First-principles data

ligand redistribution SiH2Cl2(g) + Zn(C2H5)2(g) → SiH2ClCH2CH3(g) + Zn(C2H5)Cl(g) by PBE0-D3(BJ)//ωB97X-D3(BJ) (remark: not checked against measurements) -> heat of reaction ΔH at 298 K -84.4 kJ/mol
amorphous In-Ga oxide (In:Ga = 1:1), In atom (neighbours O at 2.13, 2.14, 2.14, 2.15, 2.21 and 2.42 Å; nearest metal Ga at 2.93 Å; 4.98 Å from the defect) at an O vacancy (charge +1; the missing O was bonded to 1 In and 2 Ga; nearest metals Ga at 1.7 Å, In at 1.9 Å, Ga at 2.5 Å, Ga at 3.3 Å and In at 3.4 Å) by LAK on r²SCAN geometries (remark: not checked against measurements; a learned potential made the glass; the isotropic part lacks core polarization; this form is never the stable one in HSE06) -> a_iso(¹¹⁵In) 48.0 MHz, weakest principal hyperfine coupling to the indium-115 nucleus 45.9 MHz, A_mid(¹¹⁵In) (hyperfine principal value of intermediate magnitude) 46.2 MHz, ¹¹⁵In hyperfine interaction along the principal axis of strongest coupling 52.0 MHz
β-Si3N4(0001) with 6.0 NH2 and 6.0 NH per nm², etch step (*N)2SiF2 + H2O(g) → (*N)SiF2(OH) + *NH (H2O breaking the Si-N back bond; once the site has reacted with 1 HF; the site also has a dative bond to *NH2), 1.50 nm² cell by transition-state theory on RPBE//r²SCAN+rVV10 (remark: r2SCAN+rVV10 missed its lab check on barriers; a higher saddle may lie on the way) -> common logarithm of the reaction frequency per free site in s⁻¹ at 25 °C, gas supplied at 1 Torr -18.9, common logarithm of the reaction frequency per free site in s⁻¹ at 250 °C, gas supplied at 1 Torr -10.2, common logarithm of the reaction frequency per free site in s⁻¹ at 600 °C, gas supplied at 1 Torr -5.5
Si(100)-(2×1):H,OH in which every dimer carries one OH and one H and every OH sits on the same side of the row, etch step (*Si)2(*SiH)Si(OH) + HF(g) + H2O(g) → (*Si)(*SiH)SiF(OH) + *SiH + H2O(g) (HF breaking the Si-Si back bond, with H2O as the proton's relay), A = 1.18 nm² per surface cell by r²SCAN+rVV10 -> r(Si-F) at the TS, bond formed 1.69 angstrom, r(O-H) at the TS, bond formed 1.02 angstrom, r(Si-H) at the TS, bond formed 2.20 angstrom, F-H separation at the saddle point (bond broken in the reaction) 1.46 angstrom, O-H separation at the saddle point (bond broken in the reaction) 1.02 angstrom, Si-Si distance at the transition state, a bond that the reaction breaks 3.13 angstrom
HF* + * → F* + H* on Rh(111), with * a surface site by rev-vdW-DF2 (remark: not checked against measurements) -> surface reaction energy ΔE, each adsorbate in its own cell -0.21 eV
gas-phase ion-pair formation e⁻ + HNsBu2 → CH3CH2CHNHCH(CH3)CH2CH3⁺ + CH3⁻ + e⁻, parent molecule: di-sec-butylamine by r²SCAN-D4//ωB97X-D3(BJ) (remark: not checked against measurements) -> thermodynamic energy threshold E_thr at 0 K 8.21 eV
4H-CSi, C-site O adjacent to a vacancy on the C sublattice, polytype 4H, defect charge 0, on two C sites with C–Si distances of 1.89 Å (×4) and 1.88–1.90 Å (×4), respectively by r2SCAN (remark: such values missed their lab check) -> average change in carbon 1s binding energy from its perfect-crystal value for 2 atoms 2.7 Å from the defect center (initial-state approximation) -0.08 eV, ΔEB(C 1s) w.r.t. perfect bulk (initial-state approx., 1 atom, 3.7 Å from defect center) 0.15 eV, initial-state C 1s core-level binding-energy shift relative to the perfect crystal (single atom 4.0 Å from the defect center, lower value of the 2 inequivalent sites at that distance) 0.15 eV, initial-state chemical shift of the carbon 1s binding energy, referenced to the perfect lattice, for the atom with the higher value of 2 distinct kinds lying 4.0 Å from the centre of the defect 0.31 eV, ΔEB(C 1s) w.r.t. perfect bulk (initial-state approx., 1 atom, 4.1 Å from defect center) 0.19 eV, average change in carbon 1s binding energy from its perfect-crystal value for 2 atoms 4.3 Å from the defect center (initial-state approximation) 0.18 eV
O at the Σ13 (320)[001] symmetric tilt grain boundary in fcc Cu, interstitial, 1.45 solute atoms per nm² by r2SCAN -> nearest-neighbor O-Cu distance (shortest) 2.04 angstrom, Bader charge on the oxygen solute -1.14 e, increase in normal expansion over the pure, solute-free grain boundary 0.08 angstrom
vapor-phase La(OH) splitting into one lanthanum atom and OH by CCSD(T)//ωB97X-D3(BJ) (remark: not checked against measurements; spin-contaminated; an atom's spin-orbit lowering may be too small) -> ΔE_diss(0 K) 5.44 eV
a single Cu adatom on W(110) with Ge in a quarter of its top layer by PBEsol (remark: not checked against measurements; the added element's arrangement is assumed) -> activation energy for adatom hopping along the easiest direction 0.608 eV, exchange diffusion barrier with a surface atom 0.446 eV
InGaZnO4 in the amorphous phase, O atom (neighbours Ga at 1.83 Å (which has 4 O), Ga at 1.92 Å (4 O), In at 2.28 Å (4 O); 2.8 Å from the defect) at an O vacancy (charge 0; the missing O was bonded to 2 In and 2 Ga; nearest metals In at 1.6 Å, Ga at 2.0 Å, Ga at 2.4 Å, In at 2.6 Å and Zn at 2.9 Å) by r²SCAN with a full core hole (remark: such values missed their lab check; a learned potential made the glass) -> shift in the O K-edge absorption threshold with respect to the same atom without the defect -0.87 eV, shift of the intensity-weighted mean energy of the O K-edge absorption vs. the same atom with the defect absent -0.20 eV
an isolated pair of neutral Cl and Ca atoms, lowest electronic state found, relative to the separate atoms by scalar-relativistic CCSD(T) (remark: not checked against measurements) -> interaction energy ΔE_int at 0.15 Å 11746.8 eV, interaction energy ΔE_int at 0.2 Å 6746.9 eV, interaction energy ΔE_int at 0.25 Å 4317.8 eV, interaction energy ΔE_int at 0.3 Å 2942.9 eV, interaction energy ΔE_int at 0.35 Å 2020.1 eV, interaction energy ΔE_int at 0.4 Å 1432.5 eV
amorphous Ta2O5 with 4.7 OH per nm², Mo(CO)6 adsorbed, 1.27 nm² cell, gas at 10 Pa by transition-state theory on optB88-vdW//r²SCAN+rVV10 (remark: not checked against measurements; one patch of a glass that a learned potential made; the slab has a lower form) -> log10 of the fractional coverage of physisorbed or chemisorbed intact molecules in equilibrium with the gas at 250 °C, not counting reactions -5.4
asymmetric 27.8° grain boundary (2 -8 7)/(-10 4 1) (Σ13) in L12 Al3Sc by PBEsol + Landauer transport (remark: the same calculation in r2SCAN missed its lab check on pure metals' clean boundaries) -> RA product 1.76 fΩ m², ⟨R⟩ for electrons impinging from the (2 -8 7) grain 49.8 %, ⟨R⟩ for electrons impinging from the (-10 4 1) grain 50.8 %, G/A (Landauer) 0.2857 ×10¹⁵ S/m²
NH2/H-terminated AlN(10-10) (one NH2 on each top-layer Al, one H on each top-layer N), Hf atom (in H4HfN2; bonded to 2 N, and to 3 N of the surface) of the adsorbed product of the step N-H* + N-Hf(NH2)3* → (N)2Hf(NH2)2* + NH3 (earlier: HfCl4 binds at N-H and loses Cl as HCl, then NH3 replaces the grafted group's Cl with NH2, releasing HCl (three times)), surface coverage 1.08 nm⁻² by HSE06 ΔSCF on r²SCAN+rVV10 geometries (remark: its lab check passed, but had no case like this; its calibration, in a metal, may not carry over; the product may have lower forms; less sure for a transition metal in a compound) -> Hf 4f7/2 BE (vs. E_vac of the adsorbate-free surface, one-point calibration to experiment) 20.05 eV
H-transfer step from adsorbed SiH(CH3)3 to the Ru(0001) surface, SiH(CH3)3* → Si(CH3)3* + H* by r²SCAN+rVV10//rev-vdW-DF2 (remark: not checked against measurements) -> surface reaction energy ΔE, each adsorbate in its own cell -1.64 eV
the gas-phase dissociation MoCl(CO)4⁺ → MoCl(CO)3⁺ + CO by ωB97M-V//ωB97X-D3(BJ) (remark: not checked against measurements; far from the other functionals; a ground state's spin is unsure) -> energy of dissociation at 0 K 1.15 eV
α-Al2O3 (R-3c), Ni on Al's site, charge -1, 2 unpaired electrons, no free-carrier scattering, 1e20 defects/cm³ by r²SCAN + T-matrix and Boltzmann transport (remark: this method missed its lab check on dopants that give free carriers; the defect's scattering is probably a little low; leaves out scattering by the defect's spin or reorientation) -> average phonon-defect relaxation rate 1/τ at 2 THz, force-constant change only 0.065 ns⁻¹, average phonon-defect relaxation rate 1/τ at 3 THz, force-constant change only 0.34 ns⁻¹, average phonon-defect relaxation rate 1/τ at 4 THz, force-constant change only 1.2 ns⁻¹, average phonon-defect relaxation rate 1/τ at 6 THz, force-constant change only 9.0 ns⁻¹, average phonon-defect relaxation rate 1/τ at 8 THz, force-constant change only 26 ns⁻¹, average phonon-defect relaxation rate 1/τ at 12 THz, force-constant change only 74 ns⁻¹
Ir/Ru/Ir trilayer of fcc Ir(111) and hcp Ru(0001), the Ru being 4 atomic planes thick, aligned leads, parallel close-packed directions, layers given bottom to top and strained no more than 0.4% by PBEsol + Landauer transport (remark: the same calculation in r2SCAN missed its lab check on sharp joins of pure metals; an idealized interface) -> RA product 0.368 fΩ m², average probability of electron reflection 41.1 %, G/A (Landauer) 1.116 ×10¹⁵ S/m²
reaction Mo(N(CH3)2)4* → Mo(N(CH3)2)3* + N(CH3)2* on Mo(110) precovered with 11.4 H per nm², lateral cell area: 1.75 nm² by rev-vdW-DF2 (remark: this method missed its lab check on clean surfaces' barriers) -> Ea from the adsorbed reactant 0.15 eV, Ea,app (from the gas-phase reactant) -2.77 eV, ΔΔE_TS (covered − clean, each vs. gas phase) 1.19 eV
metal-insulator-metal stack of monoclinic (010) HfO2 with (001) TiN electrodes and an additional oxygen dose of 3.7 × 10¹⁴ atoms/cm², Ti atom (bonded to 1 H at 1.97 Å and 5 N at 2.02 to 2.17 Å; bonded to the added H; 4.1 Å into the electrode from the electrode's outer plane) at interstitial H (2.7 Å into the electrode from the electrode's outer plane) in a stack by PBEsol ΔSCF on r²SCAN geometries (remark: atoms' shifts narrowly missed their lab check; one small model of the interface) -> Ti 2p BE shift vs. the same atom without the defect -0.18 eV, Ti 2p binding-energy shift excluding final-state screening, vs. the same atom with no defect -0.20 eV, Ti 2p ΔBE, final-state part (with defect minus without, same atom) 0.02 eV
m-HfO2, Ta in an interstitial position, charge +2, spin 1/2, about C1 symmetry, nucleus: Hf with 7 O at 2.11 to 2.24 Å and 1 Ta at 2.76 Å, 2.76 Å from the atom with the most spin by r²SCAN on HSE06 geometries (remark: hardly checked against measurements for such a metal; the isotropic part lacks core polarization) -> isotropic hyperfine coupling constant of ¹⁷⁷Hf 45.8 MHz, axial part (A∥ − A_iso)/2 of the ¹⁷⁷Hf hyperfine tensor 9.11 MHz
first transition state in the aqueous cleavage of the Ge-H bond of GeH(GeH3)F-H (a cluster model of germanium) by HF, 3 further explicit waters, etchant at 1 mol/L, associative path; at this point: Ge-F forms and 2 H transfers by ωB97M-V/SMD//B3LYP-D4 -> Ge-H Wiberg bond order (bond to the leaving group) 0.93, IAO atomic charge at the Ge centre 0.74 e, IAO atomic charge on the departing H atom -0.11 e, Ge-F WBO (bond being formed) 0.32
Fe (#229), (110)[1-11] shear loading, all other σij = 0 by PBEsol (remark: functionals differ widely for this metal) -> true stress in shear at 1.4% strain 1.26 GPa, true stress in shear at 3.5% strain 3.08 GPa, true stress in shear at 7% strain 5.85 GPa, true stress in shear at 10.5% strain 8.02 GPa, true stress in shear at 14% strain 9.12 GPa, true stress in shear at 17.5% strain 9.62 GPa